First-principles data

Within B3LYP-D4/C-PCM with no outer waters, [CoF5(H2O)]2- in aqueous media (singlet state, octahedral geometry) (remark: a species may have a lower form) is found to have a shortest bond length from Co to F of 1.849 Å, a longest bond length from Co to F of 1.874 Å and a bond length from Co to water of 1.981 Å.
Within B3LYP-D4/C-PCM with no outer waters, aqueous [CoF4(OH)(H2O)]²⁻ (octahedral, singlet) is found to have a shortest bond length from Co to F of 1.874 Å, a longest bond length from Co to F of 1.885 Å, a bond length from Co to hydroxide of 1.865 Å and a bond length from Co to water of 2.030 Å.
Within B3LYP-D4/C-PCM with no outer waters, aqueous [CoF3(OH)]²⁻ (tetrahedral, quartet) is found to have a shortest bond length from Co to F of 1.957 Å, a longest bond length from Co to F of 1.967 Å and a bond length from Co to hydroxide of 1.961 Å.